Calculated properties

HSE06+D3(BJ) gives HfTe (P4/nmm) ((001)-plane biaxial strain: +2.4%) (remark: doubtful: it relaxed to a cell whose proportions differ from the given one's by over 8%) a calculated E_gap of 0.0 eV.

r2SCAN meta-GGA gives Zr3PdNi3P4 (Pm) a calculated E_gap of 0.0 eV.